| Formula | Case | Method | Remark | log10(kf/s⁻¹) at 250 °C |
|---|---|---|---|---|
| a-Al2O3 (7.2 OH/nm²) | reaction C2H5S* → C2H4 + S* + H* at a full inhibitor layer of ethanethiol (bound by EtSH + OH* → C2H5S* + H2O; 4.5 per nm²), 1.11 nm² cell | transition-state theory on ωB97M-V//r2SCAN+rVV10 | r2SCAN+rVV10 missed its lab check on layers' densities and losses; one patch of a glass that a learned potential made; the slab has a lower form; with estimated vibrations | -10.8 |